crystal	space group	theory	remark	ΔH<sub>f</sub> [eV/atom]
ZnSnCl<sub>6</sub> (zinc tin chloride)	R-3	DFT-LDA	-	-1.13
Pd4Sn	Cmmm	r2SCAN meta-GGA	-	-0.28
Sc3TiZn4	P4/mmm	MACE-MPA-0 (machine-learned potential)	-	-0.32
GeHfO4	Cmmm	SevenNet-0 (machine-learned potential)	-	-2.56
MgAl<sub>2</sub>S<sub>4</sub> (magnesium thioaluminate)	P-42m	r2SCAN+D3(BJ)	-	-1.44
CdHgZn5Se7	R3m	r2SCAN meta-GGA	-	-0.73
intermetallic Zr<sub>2</sub>MoAg	P4/mmm	SCAN	-	-0.15
Hf2V2N3	Imm2	OFR2	doubtful: it includes the strain energy of another functional's geometry	-1.38
intermetallic HfRuCoAl	F-43m	DFT (PBEsol)	-	-0.69
Ca<sub>8</sub>N<sub>4</sub>Se	F-43m	PET-OMat-S (machine-learned potential)	-	-0.93
Ca4Pd4MgZn	C2/m	r2SCAN meta-GGA	-	-0.68
Cs3KAg4O4	P1	SevenNet-l3i5 (machine-learned potential)	-	-0.76
Cs<sub>2</sub>SrSn<sub>2</sub>SeS<sub>3</sub>	Cm	PET-MAD-S 1.6 (machine-learned potential)	-	-1.29
half-Heusler TaRuSb	-	r2SCAN meta-GGA	-	-0.46
K<sub>2</sub>NaAuO (potassium sodium gold oxide)	P4/mmm	DFT (PBEsol)	-	-0.71
LaGaOTe<sub>2</sub>	Pca2<sub>1</sub>	HSE06 hybrid DFT	-	-1.73
CsKSe<sub>6</sub>At<sub>2</sub>	R3	DFT (PBEsol)	-	-0.35
Mn<sub>2</sub>GeS<sub>4</sub>	I-42m	r2SCAN meta-GGA	doubtful: it relaxed to a cell whose proportions differ from the given one's by over 8%	-0.84
MgZnSi (magnesium zinc silicide)	P-62m	DFT-LDA	-	-0.02
intermetallic Ag<sub>4</sub>Sc	I4/m	r2SCAN+SOC	-	-0.20
Zn<sub>2</sub>Cd<sub>2</sub>SSe<sub>2</sub>Te	Amm2	r2SCAN meta-GGA	-	-0.72
ScNbO<sub>4</sub> (scandium niobate)	C2/m	DFT-LDA	doubtful: it includes the strain energy of another functional's geometry	-3.47
LiBaSb (lithium barium antimonide)	P4/nmm	r2SCAN meta-GGA	-	-1.15
Hf<sub>2</sub>S<sub>2</sub>SeTe	P3m1	BEEF-vdW	-	-1.33